DFT results

Compound  Symmetry  System  Method  Average nearest-neighbor distance [Å]  Slab thickness d between the centres of the outermost atoms [Å]  Smallest interatomic separation [Å]
RhCuAl4  I422, tetragonal  (100)-oriented surface, 12.1 Å film  DFT (PBE)  2.520  10.45  2.475
α-cristobalite GeO2  P41212  (001) surface, 12.6 Å film  r2SCAN meta-GGA  1.726  11.78  1.628